Crystal  Symmetry  Functional  Remark  Result  experiment
NaCl-type LuN(100) on t-ZrO2(001)  -  r²SCAN+rVV10 with HSE06 band edges  -  ΔE_v (LuN relative to ZrO2) 3.66 eV; ΔE_c (LuN relative to ZrO2) -0.968 eV  -
orthorhombic Na3AgO2(112) on tetragonal BaTiO3(110)  -  r²SCAN+rVV10 with HSE06 band edges  -  ΔE_v (Na3AgO2 relative to BaTiO3) 2.18 eV; ΔE_c (Na3AgO2 relative to BaTiO3) 1.20 eV  -
Al/a-Al2O3 stack  -  DFT-r2SCAN  a learned potential made the glass; this method failed a lab check: effective work function on HfO₂  effective gate work function φ_m,eff 3.76 eV  -
4H-SiC–a-Sc0.7Er0.3O1.5 interface  -  r²SCAN with hybrid band edges  a learned potential made the glass; this method failed a lab check: barrier for electrons; 4f levels left out  conduction band discontinuity (barrier for electrons) 0.369 eV  -
tetragonal Pd4Se(110)/tetragonal TiAl(101) interface, fit 4  -  r²SCAN+rVV10  -  W_sep 4.76 J/m2; shortest distance across the interface 2.49 Å; CPD 0.308 eV  -
hexagonal MnSb(10-10)/orthorhombic BiInO3(100) interface  -  r²SCAN+rVV10  -  shortest distance across the interface 1.96 Å; interfacial dipole energy 0.489 eV  -
R-3m Ti8C5(01-12) on Im-3m W(100)  -  r²SCAN+rVV10  -  W_sep 6.42 J/m2; shortest distance across the interface 2.02 Å; CPD -0.393 eV  -
CdI2-type PdTe2(0001)/trigonal CaMg2N2(10-11) stack, fit 4  -  r²SCAN+rVV10 with HSE06 band edges  this method failed a lab check: a barrier's change between two metals on one substrate  Schottky barrier height for electrons 2.64 eV; Schottky barrier height for holes 0.666 eV  -
4H-SiC–a-YO1.09N0.27 interface  -  dielectric-dependent PBE0  a learned potential made the glass  calculated forbidden gap width of the dielectric 3.80 eV  -
2D heterostructure WSeS/SnS2  -  r²SCAN+rVV10 with HSE06 band edges  -  ΔE_c (WSeS relative to SnS2) 0.906 eV  -
Zr2Si/SiGe(001)  -  r²SCAN with HSE06 band edges  -  Schottky barrier height for electrons 0.496 eV; Schottky barrier height for holes 0.538 eV  -
rhombohedral IrF3(01-12) on cubic Si(110), fit 2  -  r²SCAN+rVV10 with HSE06 band edges  -  ΔE_v (IrF3 relative to Si) -0.0273 eV; ΔE_c (IrF3 relative to Si) 2.09 eV  -
B2 HoHg(111)/trigonal Se(10-10) interface  -  r²SCAN+rVV10  -  shortest distance across the interface 2.76 Å; interfacial dipole energy -1.63 eV  -
Si0.375Ge0.625/Si0.75Ge0.25 on Si0.25Ge0.75(001)  -  HSE06 + SOC  -  ΔE_c (Si0.75Ge0.25 relative to Si0.375Ge0.625) -0.361 eV; ΔE_v (Si0.375Ge0.625 relative to Si0.75Ge0.25) 0.195 eV; calculated E_g(Si0.375Ge0.625) 0.869 eV; calculated E_g(Si0.75Ge0.25) 0.704 eV  -
I4/mmm Ca4Sb2O(001) on P4/nmm LaSF(001)  -  r²SCAN+rVV10 with HSE06 band edges  -  ΔE_v (Ca4Sb2O relative to LaSF) 2.77 eV; ΔE_c (Ca4Sb2O relative to LaSF) 1.78 eV  -
cubic Ca6Sn2O  Fm-3m  DFT-r2SCAN  -  magnetic moment per atom 0.00 Bohr magnetons per atom  -
TiSi2/AlGaSb2(001)  -  r²SCAN with HSE06 band edges  this method failed a lab check: a barrier's change between two contacts on one III–V crystal; this method failed a lab check: a barrier's change between two nitrides or other such compounds on Si or Ge  Schottky barrier height for electrons 0.380 eV; Schottky barrier height for holes 0.468 eV  -
orthorhombic Ca2Ge(100)/marcasite-type OsSb2(110) interface  -  r²SCAN+rVV10  -  W_sep 1.58 J/m2; shortest distance across the interface 2.79 Å; interfacial dipole energy -2.11 eV  -
Ni(111) on SrO-ended SrTiO3(001) (cubic perovskite structure)  -  r²SCAN+rVV10  -  interfacial separation 2.37 Å  -
ZnAlAsSe  Pmn21  DFT-HSE06  -  calculated minimum vertical gap between the valence and conduction bands 2.49 eV; calculated E_gap with SO coupling 2.41 eV  -
cubic Y3ScO  Pm-3m  DFT-r2SCAN  -  compression modulus 66 GPa  -
C2/c LaNbO4(010) on P2/c Lu2WO6(100)  -  r²SCAN+rVV10  -  W_sep 1.54 J/m2; shortest distance across the interface 2.13 Å; interfacial dipole energy 0.282 eV  -
Ir(111)/Zr-terminated SrZrO3(101) stack  -  r²SCAN+rVV10  this method failed a lab check: a work of adhesion's change between two substrates  W_sep 1.53 J/m2; adhesion work (no more than twice the surface energy of the metal) 1.53 J/m2; equilibrium contact angle 118 deg  -
Fm-3m Ir(111) on F-43m GaAs(111)B, fit 2  -  r²SCAN+rVV10 with HSE06 band edges  this method failed a lab check: a barrier's change between two metals on one substrate  Schottky barrier height for electrons 0.604 eV; Schottky barrier height for holes 0.702 eV  Ir on GaAs: Schottky barrier for electrons 0.91 eV (300 K, n-type, highest reported value)